Q: What does r²SCAN give for Cu at the Σ5 symmetric tilt grain boundary on the (310) plane with [001] tilt axis in fcc Ir (substitutional at an Ir site 0.6 Å from the GB plane, one solute per 0.94 nm²) (remark: this method missed its lab check)?
A: The ΔE_seg (bulk Ir substitutional reference, negative = exothermic segregation) is 0.07 eV.